| formula | symmetry | system | method | remark | result |
|---|---|---|---|---|---|
| rhombohedral Ti4SnSe8 | R-3m, #166 | - | HSE06 | - | calculated E_gap 0.2 eV |
| orthorhombic PtTe5 | Cmmm, #65 | - | r2SCAN+rVV10 | - | electric field gradient Vzz at Pt 9.71 ×10²¹ V/m²; η of the EFG at Pt 0.37 |
| La2Co2Sn | C2/c | - | r2SCAN + SOC | - | magnetocrystalline anisotropy energy per unit volume 0.40 MJ/m³; magneto-crystalline anisotropy energy E_MCA 0.14 meV per magnetic atom |
| CsMnN2 | Cmce | - | r2SCAN + SOC | - | magnetocrystalline anisotropy energy per unit volume 0.056 MJ/m³; magneto-crystalline anisotropy energy E_MCA 0.026 meV per magnetic atom |
| tetragonal Pd4Au4Zn | I4/mmm, #139 | - | r²SCAN | - | electric field gradient Vzz at Au -7.49 ×10²¹ V/m²; η of the EFG at Au 0.37 |
| orthorhombic Pd5AuSn4 | Immm, #71 | 197Au nuclear gamma resonance (NGR) spectrum | r²SCAN | - | Au Mössbauer ΔEQ -0.67 mm/s; electric field gradient Vzz at Au -6.24 ×10²¹ V/m²; η of the EFG at Au 0.33 |
| orthorhombic CuMgVO4 | Cmcm, #63 | Al_Mg | DD-RSH-CAM | further charges may be stable | (+/0) CTL above the VBM 2.13 eV; (+/0) CTL below the CBM 1.94 eV |
| triclinic Ca4TaN4 | P-1, #2 | - | r²SCAN | - | E_f -1.3 eV atom⁻¹ |
| monoclinic sulfur trioxide (SO3) | P21/c, #14 | conduction-band electrons | HSE06 + SOC | - | thermoelectric power at 300 K and a carrier density of 1e+21 cm⁻³ -23 μV K⁻¹ |
| double perovskite cesium sodium lanthanum chloride | - | conduction-band electrons | r2SCAN + SOC | The electrons are so heavy that they may hop rather than move in bands, which the calculation assumes | thermoelectric power at 600 K and a carrier density of 1e+18 cm⁻³ -928 μV K⁻¹; thermoelectric power at 600 K and a carrier density of 1e+19 cm⁻³ -730 μV K⁻¹; thermoelectric power at 600 K and a carrier density of 1e+21 cm⁻³ -329 μV K⁻¹ |
| C15 ScIr2 | - | - | r²SCAN | - | electric field gradient Vzz at Ir -22.6 ×10²¹ V/m²; η of the EFG at Ir 0.00; size of the Ir NMR quadrupolar coupling CQ 446 MHz; highest-frequency Ir NQR line 223 MHz |
| orthorhombic Ti3O3N2 | Cmcm, #63 | N_O, 4c site (0, 0.75, 0.25), in equilibrium with the host's decomposition products | r2SCAN with HSE06 band edges | - | formation energy with the Fermi level at midgap 0.70 eV |